{"formula": "MgY₂Se₄", "sg": "R3̄m", "xc": "r2SCAN+D3(BJ)", "formation energy [eV per atom]": -1.7}
{"formula": "TiPdPb", "sg": "F4̄3m", "xc": "r²SCAN", "elastic constant C44 [GPa]": 48.05, "Poisson's ratio (Hill average)": 0.346, "longitudinal speed of sound in a polycrystal [km/s]": 4.226, "transverse speed of sound in a polycrystal [km/s]": 2.050, "elastic Debye temperature [K]": 250.2}
{"formula": "Sc2HfCu", "sg": "P4/mmm", "xc": "BEEF-vdW", "density of states within about 0.2 eV of the Fermi level [states/eV per atom]": 1.109, "mean Fermi velocity [10⁵ m/s]": 2.565, "shear modulus (Hill average) [GPa]": 40.20, "Young's modulus (Hill average) [GPa]": 103.0, "elastic constant C11 [GPa]": 141.4, "elastic constant C12 [GPa]": 38.74}
{"formula": "CaMgNb₂B₈", "sg": "Immm", "xc": "GGA-PBEsol", "elastic Debye temperature [K]": 950.1}
{"formula": "BaSrMg", "sg": "F-43m", "case": "on the lattice of BaSrIn", "xc": "MS-B86bl", "calculated band gap [eV]": 0.0}
{"formula": "Zr₄C₃O", "sg": "Cmmm", "xc": "r2SCAN+rVV10", "volume [Å³ per atom]": 13}
{"formula": "RbScS₂", "sg": "R3̄m", "case": "on the lattice of RbYS2", "xc": "GGA-PBEsol", "mean distance to the nearest neighbour [Å]": 2.848, "mean distance from the Sc site to its 6 nearest neighbours [Å]": 2.674}
{"formula": "RbIBr₂", "sg": "R3̄m", "xc": "GGA-PBEsol", "electron effective mass [electron masses]": 0.72}
{"formula": "Sr₂HFCl₂", "sg": "P4̄m2", "xc": "SevenNet-l3i5+D3(BJ) (machine-learned potential)", "formation energy [eV per atom]": -2.6}
{"formula": "CaSrICl₃", "sg": "R3m", "xc": "GGA-PBEsol", "lowest optical phonon at the zone centre (negative if imaginary) [cm⁻¹]": 57.61, "mean electronic relative permittivity": 3.321, "long-wavelength refractive index (mean over directions)": 1.822, "birefringence (extraordinary less ordinary index)": -0.015}
{"formula": "InGa₃As₃N", "sg": "Pm", "xc": "r²SCAN", "lattice constant a [Å]": 6.339, "lattice constant b [Å]": 3.892, "lattice constant c [Å]": 6.707, "density [g/cm³]": 5.647, "mean distance to the nearest neighbour [Å]": 2.229, "β of the conventional cell [°]": 90.28}
{"formula": "Hf₄O", "sg": "Pm3̄m", "xc": "HSE", "volume [Å³ per atom]": 18}